Within ωB97X-D3(BJ), the protonolysis reaction NbI₅ + CH₃CH(CH₃)OH → Nb(CH₃CH(CH₃)O)I4 + HI in the gas phase is found to have a reacting Nb-I bond length in reactant 1 of 2.60 Å, a first-reactant Mayer bond order for the Nb–I bond that undergoes reaction of 1.27, a Nb Hirshfeld charge (first reactant) of 0.46 e, a second reactant's reacting H–O bond length of 0.96 Å and a Mayer bond index for the H-O bond that reacts in the second reactant of 0.98.